Rb<sub>3</sub>V<sub>2</sub>Br<sub>9</sub> [P6<sub>3</sub>/mmc, #194] by r²SCAN+U+rVV10 -> NN V–Br separation 2.46 Å, NN Rb–Br separation 3.63 Å
LaScNi<sub>4</sub>Ga<sub>2</sub> [P-6m2, #187] by r2SCAN meta-GGA -> position of the reflectivity dip 650 nm, reflectance at the local minimum of the reflection spectrum 49 %
HfNbCN [R3m] by r2SCAN meta-GGA -> free-carrier plasma frequency 6.44 eV, root mean square (RMS) electron velocity on the Fermi surface 7.43 ×10⁵ m/s, ρ<sub>0λ</sub> product 9.37 ×10⁻¹⁶ Ω m², min. plasma freq. 4.89 eV, plasma frequency along the direction where it is highest 7.09 eV, resistivity × MFP along the best axis 7.90 ×10⁻¹⁶ Ω m²
hexagonal copper(I) phosphide by r2SCAN meta-GGA -> electric field gradient (EFG) V<sub>zz</sub> at phosphorus nuclei 1.08 ×10²¹ V/m², phosphorus electric field gradient (EFG) asymmetry parameter 0.81
Hf<sub>3</sub>TaAl<sub>2</sub>C<sub>2</sub> [P3m1, #156] by r2SCAN meta-GGA -> formation energy -0.7 eV atom⁻¹
SrNiPdAs<sub>2</sub> [I-4m2, #119] by r2SCAN meta-GGA -> formation energy -0.7 eV atom⁻¹
K<sub>2</sub>YNpTe<sub>4</sub> [P2/m, #10] by r²SCAN+rVV10 -> absolute value of the spin moment μ<sub>S</sub> at the Np site (SOC included) 3.69 μB
GaIrCl<sub>6</sub> [C2, #5] by r²SCAN+rVV10 -> average atomic basin volume of gallium from Bader analysis 9.2 Å3, average atomic basin volume of iridium from Bader analysis 14.6 Å3, average atomic basin volume of chlorine from Bader analysis 26.0 Å3
BaMg2Cu [Cmcm] by r2SCAN meta-GGA -> density of states at the Fermi energy 0.59 per eV per atom
Gd<sub>2</sub>Ni<sub>12</sub>As<sub>7</sub> [P-6, #174] by r2SCAN meta-GGA -> free-carrier plasma frequency 1.99 eV, root mean square (RMS) electron velocity on the Fermi surface 2.03 ×10⁵ m/s, ρ<sub>0λ</sub> product 27.8 ×10⁻¹⁶ Ω m², min. plasma freq. 1.36 eV, plasma frequency along the direction where it is highest 2.87 eV, resistivity × MFP along the best axis 14.6 ×10⁻¹⁶ Ω m²
Sc2Zn3Ge3 [Pmmm] by r2SCAN meta-GGA (remark: metallic, and in good metals electrons carry most of the heat) -> Pugh's ductility index (B/G) 2.25, longitudinal sound velocity v<sub>L</sub> 4.72 km s⁻¹, shear wave velocity 2.50 km s⁻¹, mean acoustic wave velocity 2.79 km s⁻¹, characteristic Debye temperature Θ 325 K, κ<sub>ph</sub>,min 0.83 W/(m·K)
Au<sub>4</sub>In [C2/m, #12] by r2SCAN meta-GGA -> elastic constant C<sub>44</sub> 27.9 GPa, elastic constant C<sub>55</sub> 16.2 GPa, elastic constant C<sub>66</sub> 27.3 GPa, elastic constant C<sub>15</sub> -4.0 GPa, elastic constant C<sub>25</sub> -0.7 GPa, elastic constant C<sub>35</sub> 2.4 GPa
FeNi<sub>4</sub>Pt<sub>3</sub> [Immm, #71] by r2SCAN meta-GGA -> formation energy -0.2 eV atom⁻¹
YScSeS [R3m, #160] by r2SCAN meta-GGA -> S 3p-band center vs. E<sub>F</sub> (occupied states) -5.77 eV
Rh<sub>5</sub>Zn<sub>4</sub>Ga [P4/mmm, #123] by r2SCAN meta-GGA -> interband ε<sub>2</sub> averaged over 800–2500 nm 15
ZrCoGe [P4/nmm] by r2SCAN meta-GGA -> formation energy -0.7 eV atom⁻¹